DFT results

## L12 Ni<sub>3</sub>Pt, (111)-oriented surface, 6.3 Å film
PBE results
remark: doubtful
net spin moment: 0.69 μ_B/atom